At the HSE06 level, rhombohedral Pd2AuBi4 (R-3m) shows an average DOS within approximately ±0.2 eV of the Fermi level of 0.338 states/eV per atom.
At the PET-OMAD-S (machine-learned potential) level, tetragonal CaMgIn (P4/nmm) shows a volume of 27.1 Å3/atom.
According to HSE06, a (010) slab of monoclinic Co2V2O7 (C2/m) (4.2 Å film) has a largest on-site spin moment of 2.609 Bohr magnetons.
According to r2SCAN, Au2Cu2Al3InTe8 (C2) has a hole effective mass (harmonic mean over directions) of 0.215 m_0 and an energy relative to the composition-weighted average of AuCuIn2Te4 and AuCuAl2Te4 in their I-4 forms of 5.839 meV atom⁻¹.
According to r2SCAN, orthorhombic Ba2CaO3 (Immm) has a cell parameter a of 3.691 Å, a lattice parameter b of 5.318 Å, a unit cell dimension c of 11.44 Å, a crystallographic density Dx of 5.365 g cm⁻³, a mean nearest-neighbour distance of 2.553 Å and an average distance between Ca and its 6 nearest neighbours of 2.532 Å.
At the HSE06 level, PdPt5B4 (C2) shows a calculated energy band gap of 0.00 eV.
According to r2SCAN, the (11-20) surface of CsBrF6 (R-3m) (5.8 Å film) has an electron affinity χ of 4.03 eV.
At the r2SCAN+rVV10 level, monoclinic K2AuIBr4 (C2/m) (remark: doubtful) shows a hole effective mass (harmonic mean over directions) of 0.259 m_0.
According to rev-vdW-DF2, monoclinic HfTaS2Se2 (Cm) (remark: doubtful: it includes the strain energy of another functional's geometry) has a formation energy from the elements of -1.30 eV atom⁻¹.
At the BLYP level, a (100) slab of tetragonal Ni2AuZn (I-4m2) (3.7 Å film) shows a calculated energy band gap of 0.00 eV.
According to MS-PBEl, a (10-10) slab of trigonal LiTl2TiCl6 (P-3m1) (11.9 Å film) has an ionization energy of 4.50 eV.
According to HSE06, a gallium substitutional on silicon (Ga_Si) (site 6 of 7) in triclinic Si7C3Ge4 (P1) (1 in 14) has an average DOS within approximately ±0.4 eV of the Fermi level of 0.060 states/eV per atom.
According to GAM, SrBi2O6 (P-31m) has a calculated max. energy gap near EF of 1.337 eV and a calculated E_LUMO − E_HOMO of 1.337 eV. Experimentally, it has an optical gap of 2.0 eV (diffuse reflectance).
According to PET-OMAD-S+D3(BJ) (machine-learned potential), monoclinic Sn2BiSbSe5 (Cm) has a compression modulus of 44 GPa.
At the LDA level, a neutral aluminum antisite on the cobalt site (Al_Co) in tetragonal CoAl5 (I4/mcm) (24-atom cell, Co-rich) (remark: doubtful: it includes the strain energy of another functional's geometry) shows an energy of formation of 3.26 eV.
According to PBEsol, a ruthenium substitutional on iron (Ru_Fe) in tetragonal Fe2B (I4/mcm) (1 in 16) has a substitution energy of 0.58 eV.
At the r2SCAN level, a zinc substitutional on platinum (Zn_Pt) in rhombohedral Pt3Cu4 (R3) (16.7% Zn) shows a cell parameter a of 6.979 Å, a unit cell dimension c of 6.518 Å, an average distance from the dopant site to its 12 nearest neighbors of 2.639 Å and a change in average atomic volume of -1.474 %.
At the r2SCAN level, hexagonal MgNiO2 (P-6m2) shows a crystallographic density Dx of 4.423 g cm⁻³, a mean nearest-neighbour distance of 1.991 Å and an average distance between Ni and its 4 nearest neighbours of 2.017 Å.
At the OFR2 level, a neutral selenium antisite on the tellurium site (Se_Te) (site 1 of 2) in rhombohedral La8Bi3Te4Se (R-3m) (32-atom cell) shows an average DOS within approximately ±0.4 eV of the Fermi level of 0.600 states/eV per atom.
At the r2SCAN level, rhombohedral HfNbVMoO6 (R3) (remark: doubtful: the run may have ended in a false, metastable or unconverged electronic or spin state) shows a magnetic moment per atom of 0.50 Bohr magnetons per atom.
At the HSE06 level, a gold substitutional on cobalt (Au_Co) (next to 5 Hf and 2 Zr) in orthorhombic Hf3ZrCo2 (Pmc21) (1 in 8) shows an average DOS within approximately ±0.4 eV of the Fermi level of 0.499 states/eV per atom.
At the vdW-DF level, the (11-20) surface of RhCoCu2Al6 (P3m1) (4.1 Å film) shows a work function φ of 4.30 eV.
According to N12, orthorhombic V3W2Mo3 (Immm) has an average DOS within approximately ±0.2 eV of the Fermi level of 0.566 states/eV per atom.
At the SevenNet-0 (machine-learned potential) level, trigonal Mn2PtNi9 (P-3m1) shows an arithmetic mean of the Voigt and Reuss shear moduli of 59.78 GPa, an E_VRH of 162.9 GPa, a second-order elastic constant C11 of 301.0 GPa, a second-order elastic constant C12 of 163.5 GPa, a second-order elastic constant C13 of 137.2 GPa and a second-order elastic constant C33 of 296.6 GPa.